Calculations on Ti5Ge2N8 (Cmmm, orthorhombic) with DFT (r2SCAN) yield a volume of 9.9 Å³/atom. Calculations on In5RbSe8 (C2/m, monoclinic) (ISPIN = 1) with DFT (r2SCAN) yield an energy of formation of -0.78 eV/atom.